DFT results

We ran RPBE//rev-vdW-DF2 on the reaction Ru(chd)(CO)3* → Ru(CO)3* + chd* on Ru(0001) precovered with 7.5 CO per nm² (1.59 nm² cell, chd: 1,3-cyclohexadiene) (remark: the barrier may be too high, as the path starts above the reactants' lowest state; the path may rise further; only an estimate, as no saddle converged) and found that its energy of the transition state relative to the gas-phase reactant is 3.59 eV. When the elementary step HCOOH* → HCO* + OH* over Mo(321) in the presence of 2.7 preadsorbed CH$_2$CHCH$_2$ species per nm² (periodic surface cell of 1.11 square nanometres) is calculated with r2SCAN+rVV10//rev-vdW-DF2 (remark: the same calculation in rev-vdW-DF2 missed its lab check on clean surfaces' barriers; any barrier to entering the layer is left out), the energy of the transition state relative to the gas-phase reactant is -1.59 eV. We ran optB88-vdW//rev-vdW-DF2 on the CH$_3$CH(CH$_3$)OH* → CH$_3$CH(CH$_3$)O* + H* step on an Ir(111) slab with 2.5 Me-amd per nm² already adsorbed (1.61 nm² cell, Me-amd: N,N'-dimethylacetamidinate) (remark: the same calculation in rev-vdW-DF2 missed its lab check on clean surfaces' barriers; any barrier to entering the layer is left out) and found that its energy of the transition state relative to the gas-phase reactant is -0.19 eV. We ran rev-vdW-DF2 on the dissociation of adsorbed CH$_3$OH to adsorbed CH$_2$OH and H on Rh(111) with 1.9 preadsorbed acetylacetonate ligands per nm² (1.57 nm² cell, acac: acetylacetonate) (remark: this method missed its lab check on clean surfaces' barriers; the barrier may be too high, as the path starts above the reactants' lowest state; any barrier to entering the layer is left out) and found that its energy of the transition state relative to the gas-phase reactant is -0.18 eV.